Simulation summary

| Crystal | Space group | Theory | Directionally averaged Drude plasma energy [eV] |
|---|---|---|---|
| Ta4Nb2W3 intermetallic | P-3m1, trigonal | r²SCAN, from the Fermi surface | 6.80 |
| TaAl2 intermetallic | I41/amd, tetragonal | r²SCAN, from the Fermi surface | 3.00 |